an O vacancy near the SiO$_{2}$/Si$_{0.5}$Ge$_{0.5}$(001) interface, with Si$_{0.5}$Ge$_{0.5}$ strained to Si (2.0 Å into the amorphous SiO2 from interface 1, total charge 0, reaction: Si-Si + HF → Si-F + H-Si) was studied in RPBE (remark: one path at one site in one model; an end point may not be fully relaxed; not checked against measurements), where its E$_{IS}$ − E(site⁰) − E(HF, gas) equals 0.39 eV.
the oxygen vacancy near the interface of a HfO$_{2}$/SiO$_{2}$ bilayer on (001)-oriented Si$_{0.75}$Ge$_{0.25}$ strained to the lattice parameter of Si (2.6 Å into the amorphous SiO2 from interface 1, the upper (001) face of Si0.75Ge0.25 against SiO2, total charge 0, reaction: among the atoms of Si-Si + HF, a step that breaks F-H and forms Hf-O, O-Hf, Si-H and Si-F) was studied in r²SCAN+rVV10 (remark: one path at one site in one model; the reactants have a lower arrangement; not checked against measurements), where its E$_{IS}$ − E(site⁰) − E(HF, gas) equals 0.04 eV.
an O vacancy near an interface of the Al-doped HfO$_{2}$/SiO$_{2}$ bilayer on Si(001) (0.8 Å into the amorphous SiO2 from interface 2, the first interface of SiO2 with HfO2, total charge 0, reaction: Si-Si + HF → Si-F + H-Si) was studied in r2SCAN (remark: one path at one site in one model; may include a change elsewhere in the stack; not checked against measurements), where its E$_{IS}$ − E(site⁰) − E(HF, gas) equals -0.17 eV, its E$_{TS}$ relative to neutral site + HF(g) equals 0.62 eV and its energy change from the isolated neutral site and gaseous HF to the final state equals -1.66 eV.